Computed values

formula & space group & theory & remark & result \\
\hline
NdTb3S6 & P21/m & r²SCAN & - & electron density of states mass 0.86 m_e; effective density of conduction states at 300 K 2e+19 per cm³; distance to the next conduction band 0.59 eV; hole mass 0.75 m_e; hole density of states mass 0.99 m_e; effective density of valence states at 300 K 2.5e+19 per cm³ \\
Li₂Se₃Zr & C2/m & HSE & - & calculated band gap 1.73 eV \\
AsBa₂Pd₆Zn & C2/m & r²SCAN & - & resistivity times mean free path along worst axis 62.7 ×10⁻¹⁶ Ω m² \\
ZnPdO3 & R-3 & r²SCAN & - & r2SCAN gap without the coupling 1.52 eV \\
CuGaPd₂ & Fm3̄m & r²SCAN & - & unscreened plasma energy of free electrons 7.22 eV; plasmonic quality −ε1/ε2 at 633 nm 0.61; sunlight absorbed by an opaque piece 32 %; daylight through a 10 nm film 39 %; mean interband ε2 from 800 to 2500 nm 16 \\
Mn₄S₈Sn & R3̄m & r²SCAN & - & magnetisation 0.61 T; spin polarisation at Fermi level 96 % \\
CuNb₂Ni₉ & P4/mmm & r²SCAN & - & mean Bader basin volume (Nb) 12.0 Å³; mean Bader basin volume (Ni) 11.6 Å³; mean Bader basin volume (Cu) 10.9 Å³ \\
Er₂Mo₃O₁₀(SeO₃)₂·H₂O & P2₁/m & r²SCAN shifted to the HSE06 gap & 4f levels left out & calculated onset above band gap 1.02 eV; onset of direct absorption at 10 per μm 4.19 eV; direct absorption at 589 nm 0.00 per μm; efficiency of an ideal solar cell 0.5 μm thick by direct absorption 2.0 % \\